Computed values

We ran r2SCAN meta-GGA on Nb substituting for Mo in a sheet of ZnMoF6 (1 in 4) and found that its a is 6.334 Å, its lattice constant b is 7.936 Å, its thickness d from the bottommost to the topmost atom is 2.556 Å, its average of the 6 shortest interatomic distances from the doping site is 1.906 Å and its per-atom area change ΔA/A<sub>0</sub> is 0.145 %.

When SrPb2O2Cl2 [C2/m] is calculated with rVV10, the K<sub>0</sub> is 29 GPa.

When a (001)-oriented surface of TiNb<sub>5</sub>Mo<sub>6</sub> [Immm, No. 71] (t<sub>film</sub> = 20.3 Å) is calculated with PET-MAD-S 1.6 (machine-learned potential), the specific surface energy is 2.58 J m-2.

We ran r2SCAN meta-GGA on rubidium-site strontium (Sr<sub>Rb</sub>) in RbMgH<sub>2</sub>F [P4/mmm, No. 123] (substituted fraction x = 1/8) and found that its a is 4.097 Å, its unit-cell parameter c is 4.089 Å, its average of the 12 shortest interatomic distances from the doping site is 2.758 Å and its volume change per atom is 0.739 %.

When Cd<sub>6</sub>Zn<sub>6</sub>S<sub>9</sub>Te<sub>2</sub>Se [P31m, No. 157] is calculated with MACE-MPA-0 (machine-learned potential), the cell volume per atom is 25.1 A^3/atom.

We ran DFT (PBEsol) on a (11-20)-oriented surface of Sc<sub>4</sub>Pt<sub>2</sub>CuZn [R-3m, No. 166] (t<sub>film</sub> = 9.2 Å) and found that its specific surface energy is 1.38 J m-2.

We ran r2SCAN meta-GGA on titanium-site lanthanum (La<sub>Ti</sub>) (site 6 of 6) in Magnéli phase Ti<sub>5</sub>O<sub>9</sub> (substituted fraction x = 1/10) and found that its density of electronic states g(E) within roughly 0.4 eV on either side of the Fermi level is 0.412 states/eV per atom, its spin polarization near the Fermi level is 55.93 %, its total magnetization of the cell is 2.971 μ_B and its maximum spin magnetic moment on a single atom is 0.427 μ_B.

When rocksaline MgMoN<sub>2</sub> is calculated with HSE06 hybrid DFT (remark: doubtful: the step to a band edge, which was taken from another method's bands, may not hold here), the calculated maximum gap around the Fermi energy is 1.292 eV and the calculated energy separation between the highest filled and lowest empty states is 1.292 eV.